formula & system & functional & remark & vacuum work function [eV] \\
\hline
Mn$_{2}$AsPS$_{6}$ & 2D sheet, biaxial in-plane strain ε = +3% & hybrid DFT (HSE06) & doubtful & 6.2 \\
TaMo3Se8 & sheet & r2SCAN+rVV10 & - & 5.5 \\
C & 2D sheet, biaxial in-plane strain ε = +0.5% & DFT (PBEsol) & - & 4.3 \\
HfMoTe$_{4}$ & 2D sheet, in the unit cell of TiMoTe$_{4}$ & hybrid DFT (HSE06) & doubtful: this k-mesh is coarse for a metal & 4.9 \\
TiSnSe$_{4}$ & 2D sheet & DFT (r2SCAN) & - & 6.0 \\
WHfS4 & sheet & PW91 & - & 6.2 \\
CuGaSSe & sheet & HSEsol & doubtful: this k-mesh is coarse for a metal & 5.4 \\
NbS2 & sheet, -1.5% biaxial strain in its plane & DFT (PBEsol) & - & 5.3 \\
TaSe$_{2}$ & 2D sheet, biaxial in-plane strain ε = +1% & DFT (PBE) & - & 5.6 \\
Ga$_{2}$SeTe$_{2}$ & 2D sheet, in the unit cell of Sb$_{2}$SeTe$_{2}$ & HSEsol & doubtful: this k-mesh is coarse for a metal & 5.8 \\
TiSnS$_{4}$ & 2D sheet & DFT (PBEsol) & doubtful & 6.3 \\
FeCl2 & sheet, on the lattice of FeBr2 & HSE03 & doubtful: this k-mesh is coarse for a metal & 5.7 \\
HfBiCl & 2D sheet, biaxial in-plane strain ε = +1% & DFT (r2SCAN) & doubtful & 3.9 \\
Nb4Te3SSe4 & sheet, +1.6% uniaxial strain along a shortest lattice vector & DFT (PBEsol) & doubtful & 4.9 \\
ordered W$_{0.5}$Mo$_{0.5}$Te$_{2}$ & 2D sheet & DFT (PBEsol) & - & 4.5 \\
TiBr$_{3}$ & 2D sheet, -1.5% uniaxial strain along the shortest lattice vector & DFT (PBE) & - & 4.8 \\